{"formula": "AlGa₃O₆", "sg": "R3, No. 146", "case": "lattice parameters set to Sc₃AlO₆ values", "xc": "PBEsol", "mean distance to the nearest neighbour [Å]": 1.997, "mean distance from the Ga site to its 6 nearest neighbours [Å]": 2.090}
{"formula": "Ta₂NbN₃", "sg": "P6̄2m, No. 189", "case": "biaxially strained by -1.5% in the (0001) plane, cell otherwise fixed", "xc": "PBE", "mean distance to the nearest neighbour [Å]": 2.212, "shortest distance from Ta to its first shell of neighbours [Å]": 2.209, "longest distance from Ta to its first shell of neighbours [Å]": 2.218}
{"formula": "Ga₂AsSb", "sg": "P4̄m2, No. 115", "case": "lattice parameters set to In₂AsSb values", "xc": "PBEsol", "mean distance to the nearest neighbour [Å]": 2.706, "mean distance from the Ga site to its 4 nearest neighbours [Å]": 2.733}
{"formula": "δ′-dititanium nitride", "case": "biaxially strained by +1.5% in the (001) plane, cell otherwise fixed", "xc": "PBEsol", "mean distance to the nearest neighbour [Å]": 2.029, "shortest distance from Ti to its first shell of neighbours [Å]": 2.029, "longest distance from Ti to its first shell of neighbours [Å]": 2.091}
{"formula": "AgIn2Bi", "sg": "Cmmm", "case": "on the lattice of AgIn2Sn", "xc": "LDA", "mean distance to the nearest neighbour [Å]": 2.896, "mean distance from the Bi site to its 10 nearest neighbours [Å]": 3.213}
{"formula": "NbW₄MoC₆", "sg": "P6̄m2, No. 187", "case": "biaxially strained by -3% in the (0001) plane, cell otherwise fixed", "xc": "PBEsol", "mean distance to the nearest neighbour [Å]": 2.149, "shortest distance from W to its first shell of neighbours [Å]": 2.129, "longest distance from W to its first shell of neighbours [Å]": 2.171}
{"formula": "Hf₄ZrSe₁₀", "case": "free-standing 2D crystal, in-plane strain: +4.8%, biaxial", "xc": "r2SCAN", "mean distance to the nearest neighbour [Å]": 2.709, "height between the outermost atoms [Å]": 2.949, "shortest distance from Hf to its first shell of neighbours [Å]": 2.707, "longest distance from Hf to its first shell of neighbours [Å]": 2.715}
{"formula": "zirconium titanate (ZrTiO₄)", "sg": "F4̄3m, No. 216", "xc": "PBEsol", "remark": "doubtful", "mean distance to the nearest neighbour [Å]": 1.832}
{"formula": "Au₂PbS₃", "sg": "Cc, No. 9", "case": "lattice parameters set to Au₂SnS₃ values", "xc": "PBE", "mean distance to the nearest neighbour [Å]": 2.377, "mean distance from the Pb site to its 4 nearest neighbours [Å]": 2.582}
{"formula": "rock-salt NaF", "sg": "Fm-3m", "case": "+2% uniaxial strain along [110], other dimensions held", "xc": "PBE", "mean distance to the nearest neighbour [Å]": 2.348, "shortest distance from Na to its first shell of neighbours [Å]": 2.348, "longest distance from Na to its first shell of neighbours [Å]": 2.371}
{"formula": "Zr₂FeB₂", "sg": "P4/mbm, No. 127", "case": "[001]–[100] shear strain: +3.6%", "xc": "PBE", "mean distance to the nearest neighbour [Å]": 2.208, "shortest distance from Zr to its first shell of neighbours [Å]": 2.464, "longest distance from Zr to its first shell of neighbours [Å]": 2.545}
{"formula": "TlReS4", "sg": "I41/amd", "case": "on the lattice of CsReS4", "xc": "PBE", "mean distance to the nearest neighbour [Å]": 2.441, "mean distance from the Tl site to its 12 nearest neighbours [Å]": 3.931}
{"formula": "HfSSe", "case": "free-standing 2D crystal", "xc": "PBEsol", "mean distance to the nearest neighbour [Å]": 2.569, "height between the outermost atoms [Å]": 3.224, "lattice constant a [Å]": 3.650, "lattice constant b [Å]": 6.317, "mean distance from the Hf site to its 6 nearest neighbours [Å]": 2.592}
{"formula": "Hf2MoSi6", "sg": "I4/mmm", "case": "on the lattice of W2MoSi6", "xc": "r2SCAN", "mean distance to the nearest neighbour [Å]": 2.505, "mean distance from the Hf site to its 10 nearest neighbours [Å]": 2.659}
{"formula": "ZrPdSi₂", "sg": "Pmc2₁, No. 26", "case": "lattice parameters set to TiPdSi₂ values", "xc": "PBEsol", "mean distance to the nearest neighbour [Å]": 2.426, "mean distance from the Zr site to its 7 nearest neighbours [Å]": 2.606}
{"formula": "YYbAl₂O₆", "sg": "P3̄m1, No. 164", "case": "[11̄00]–[0001] shear strain: +1.2%", "xc": "PBEsol", "mean distance to the nearest neighbour [Å]": 1.925, "shortest distance from Y to its first shell of neighbours [Å]": 2.228, "longest distance from Y to its first shell of neighbours [Å]": 2.239}
{"formula": "VTiSi₂", "sg": "Cmmm, No. 65", "case": "uniaxial ε_[001] = +3%, ε⊥ = 0", "xc": "r2SCAN", "mean distance to the nearest neighbour [Å]": 2.551, "shortest distance from Si to its first shell of neighbours [Å]": 2.522, "longest distance from Si to its first shell of neighbours [Å]": 2.905}
{"formula": "W₃MoS₈", "sg": "Pmm2, No. 25", "case": "biaxially strained by +1.6% in the (010) plane, cell otherwise fixed", "xc": "PBE+D3(BJ)", "mean distance to the nearest neighbour [Å]": 2.415, "shortest distance from W to its first shell of neighbours [Å]": 2.409, "longest distance from W to its first shell of neighbours [Å]": 2.418}
{"formula": "zinc oxide (ZnO)", "case": "lattice parameters set to MgO values", "xc": "PBEsol", "mean distance to the nearest neighbour [Å]": 1.976, "mean distance from the Zn site to its 4 nearest neighbours [Å]": 1.978}
{"formula": "InGaSe₂", "case": "free-standing 2D crystal, in-plane strain: -1.5%, biaxial", "xc": "PBE", "mean distance to the nearest neighbour [Å]": 2.577, "height between the outermost atoms [Å]": 5.181, "shortest distance from Ga to its first shell of neighbours [Å]": 2.523, "longest distance from Ga to its first shell of neighbours [Å]": 2.641}
{"formula": "Cu3NbSe4", "sg": "P-43m", "case": "on the lattice of Cu3NbS4", "xc": "PBEsol", "mean distance to the nearest neighbour [Å]": 2.393, "mean distance from the Se site to its 4 nearest neighbours [Å]": 2.402}
{"formula": "Hf₆AlSiC₄", "sg": "P6̄m2, No. 187", "case": "lattice parameters set to W₆AlSiC₄ values", "xc": "PBEsol", "mean distance to the nearest neighbour [Å]": 2.226, "mean distance from the Hf site to its first shell of neighbours [Å]": 2.165}
{"formula": "WSeTe", "case": "free-standing 2D crystal, uniaxial strain of +6% parallel to the shortest primitive vector, no Poisson relaxation", "xc": "PBE", "mean distance to the nearest neighbour [Å]": 2.656, "height between the outermost atoms [Å]": 3.704, "shortest distance from Te to its first shell of neighbours [Å]": 2.865, "longest distance from Te to its first shell of neighbours [Å]": 2.870}
{"formula": "WMoO₆", "sg": "Imma, No. 74", "case": "biaxially strained by +3% in the (001) plane, cell otherwise fixed", "xc": "r2SCAN", "mean distance to the nearest neighbour [Å]": 1.838, "shortest distance from W to its first shell of neighbours [Å]": 1.743, "longest distance from W to its first shell of neighbours [Å]": 1.944}